Formula; Symmetry; Theory; Result
RhPd2Bi; P4/mmm, No. 123; r2SCAN; resistivity times mean free path along worst axis 27.9 ×10⁻¹⁶ Ω m²
Zr6MoZn; I4/mmm, No. 139; r2SCAN; resistivity times mean free path along worst axis 22.0 ×10⁻¹⁶ Ω m²
MgTaSn; P4/nmm, No. 129; r2SCAN; resistivity times mean free path along worst axis 67.3 ×10⁻¹⁶ Ω m²
FeRhPdPt; I-4m2, No. 119; r2SCAN; "resistivity times mean free path along worst axis 13.5 ×10⁻¹⁶ Ω m²; spin polarisation of current 34 %"
Bi2Cu3O8; P2_1/c, No. 14; r²SCAN+U; resistivity times mean free path along worst axis 74.6 ×10⁻¹⁶ Ω m²
ScIrPtZn; Pmmm, No. 47; r2SCAN; resistivity times mean free path along worst axis 26.1 ×10⁻¹⁶ Ω m²
Ba5Pd2Ga; I4/mcm, No. 140; r2SCAN; "resistivity times mean free path along worst axis 64.9 ×10⁻¹⁶ Ω m²; spin polarisation of current -2 %"
LiY6In5; Cmmm, No. 65; r2SCAN; resistivity times mean free path along worst axis 39.8 ×10⁻¹⁶ Ω m²
Ti4CoIn3; P4/mmm; r2SCAN; "resistivity times mean free path along worst axis 35.9 ×10⁻¹⁶ Ω m²; spin polarisation of current 0.0 %"
Zr2Ta; C2/m; r2SCAN; resistivity times mean free path along worst axis 22.1 ×10⁻¹⁶ Ω m²
NdCu9Sn4; I4/mcm; r2SCAN; resistivity times mean free path along worst axis 38.2 ×10⁻¹⁶ Ω m²
Ni5SiB; P4/mmm; r2SCAN; "resistivity times mean free path along worst axis 12.1 ×10⁻¹⁶ Ω m²; spin polarisation of current -8 %"
Mn2RhPt; P4/mmm, No. 123; r2SCAN; resistivity times mean free path along worst axis 15.3 ×10⁻¹⁶ Ω m²
DyPdIn; P-62m, No. 189; r2SCAN; resistivity times mean free path along worst axis 23.8 ×10⁻¹⁶ Ω m²
ScPt2Ge; Cmcm, No. 63; r2SCAN; resistivity times mean free path along worst axis 53.4 ×10⁻¹⁶ Ω m²
YMg2Cu3; P63/mmc; r2SCAN; resistivity times mean free path along worst axis 14.4 ×10⁻¹⁶ Ω m²